Computed values

TiPdZn$_{2}$ (F$\bar{4}$3m, No. 216), (110)-oriented surface, 8.6 Å slab by r2SCAN meta-GGA => density of states within about 0.2 eV of the Fermi level 0.541 states/eV per atom
Y$_{2}$PdGe (Amm2, No. 38), (010)-oriented surface, 11.6 Å slab by rMS-RPBEl => density of states within about 0.2 eV of the Fermi level 0.693 states/eV per atom